formula  symmetry  case  method  result
MgLa2Ga2  P4/mbm  Li substituting for Ga, 1 in 12  r2SCAN  lattice parameter a 7.666 Å; lattice constant c 4.638 Å; average distance from the impurity site to its closest neighbour 2.764 Å; per-atom volume change ΔV/V$_{0}$ 0.710 %
RuRhCoAl  P3m1, No. 156  -  r2SCAN  lattice parameter a 2.744 Å; lattice constant c 8.098 Å; density 9.117 g/cc; average nearest-neighbour interatomic distance 2.542 Å; minimum interatomic distance 2.535 Å
Hf$_{2}$NbCr$_{2}$C$_{5}$  R3m, No. 160  -  r2SCAN  lattice parameter a 3.172 Å; lattice constant c 37.26 Å
CaMg3Zn8  Cm  Al substituting for Mg (next to 3 Ca, 1 Mg and 12 Zn), 1 in 9  r2SCAN  lattice parameter a 9.008 Å; cell parameter along the b axis 5.197 Å; lattice constant c 9.157 Å; average distance from the dopant site to its 16 nearest neighbors 3.131 Å; per-atom volume change ΔV/V$_{0}$ -0.419 %
In4Ga3As3Sb4  P1  Se substituting for As (next to 4 In), 1 in 6  r2SCAN  lattice parameter a 4.401 Å; cell parameter along the b axis 9.833 Å; lattice constant c 10.74 Å; average distance from the dopant site to its 4 nearest neighbors 2.761 Å; per-atom volume change ΔV/V$_{0}$ 1.438 %
In$_{3}$Al$_{5}$PAs$_{7}$  Cm, No. 8  -  r2SCAN  lattice parameter a 7.109 Å; cell parameter along the b axis 4.105 Å; lattice constant c 27.03 Å
MgZr$_{2}$  C2/m, No. 12  substitutional Na impurity at the Zr site (Na$_\text{Zr}$), 1 in 24  r2SCAN  lattice parameter a 5.601 Å; cell parameter along the b axis 3.223 Å; lattice constant c 8.044 Å; average distance from the dopant site to its 12 nearest neighbors 3.238 Å; per-atom volume change ΔV/V$_{0}$ 0.099 %
MgTiCu$_{4}$In$_{2}$  P4/mmm, No. 123  -  r2SCAN  lattice parameter a 4.417 Å; lattice constant c 6.257 Å